DFT results

| crystal | space group | case | theory | remark | result | experimental value |
|---|---|---|---|---|---|---|
| CuPt | P4/mmm | at p = 3 GPa | PET-OMat-S (machine-learned potential) | without LO-TO splitting | highest zone-center phonon frequency 229 cm⁻¹ | - |
| TiHfPbSrO₆ | I4̄ | - | PBEsol | - | lattice constant a 5.619 Å; lattice constant c 8.062 Å; density 8.053 g/cm³; mean distance to the nearest neighbour 2.104 Å; shortest distance from O to its first shell of neighbours 1.961 Å; longest distance from O to its first shell of neighbours 2.064 Å | - |
| Al₂GaP₃ | Cmc2₁ | Cmc21-ordered, unlike-pair fraction 44% | PBE+D3 | doubtful: it includes the strain energy of another functional's geometry | formation energy -0.60 eV per atom | - |
| cotunnite HfO2 | Pnma | -2.25% biaxial strain in the (100) plane, other dimensions held | r2SCAN | - | energy relative to the unstrained cell 20.44 meV/atom; mean in-plane stress, positive in tension -15.63 GPa | - |
| CrN | P-6m2 | on the lattice of MoN | TPSS | - | density of states within about 0.2 eV of the Fermi level 0.928 states/eV per atom; mean Fermi velocity 2.019 10⁵ m/s; spin polarisation near the Fermi level 77.54 %; largest spin moment on one atom 1.096 μB | unstrained CrN (phase not stated): ordered moment = 2.36 μB (for Cr, 4.2 K, low-temperature distorted phase, neutron diffraction) |
| ordered SnSe₀.₄Te₀.₆ | R3̄m | -2.4% strain applied along the [0001] axis | PBEsol | - | energy relative to the unstrained cell 2.357 meV/atom; uniaxial stress, positive in tension -1.057 GPa | - |
| ordered AgGa₀.₅Al₀.₅O₂ | Pc | - | LDA | - | calculated smallest direct gap 0.630 eV | - |
| Lu2ScIn9 | P-3m1 | - | PET-OMAD-S (machine-learned potential) | - | elastic constant C44 21.28 GPa; Poisson's ratio (Hill average) 0.336; longitudinal speed of sound in a polycrystal 3.275 km/s; transverse speed of sound in a polycrystal 1.627 km/s; elastic Debye temperature 191.7 K | - |